DFT results

According to MACE-MPA-0 (machine-learned potential), NiAs-type MgSe (space group P63/mmc) (+1% biaxial strain in the (0001) plane) has an average volume per atom of 21.4 Å3/atom.
According to PBEsol, hexagonal InZrTi (space group P6₃/mmc) has an average volume per atom of 19.7 Å3/atom.
At the HSE06 level, Ga2AsBi (space group I-42d) shows an average volume per atom of 27.1 Å3/atom.
According to HSE06, tetragonal CuHfSi₂ (space group P4/nmm) (-1.2% (001) biaxial strain) has an average volume per atom of 15.0 Å3/atom.
At the r²SCAN level, orthorhombic AlGa₃AsSb₃ (space group Pmm2) (-2.4% (100) biaxial strain) shows an average volume per atom of 26.4 Å3/atom.
According to r²SCAN+SOC, hexagonal Zr₃Li (space group P6₃/mmc) has an average volume per atom of 21.3 Å3/atom.
According to vdW-DF3-opt2, orthorhombic GaAuTeSe (space group I2₁2₁2₁) has an average volume per atom of 27.6 Å3/atom.
According to LDA, triclinic MnPSe₄ (space group P1̄) has an average volume per atom of 19.8 Å3/atom.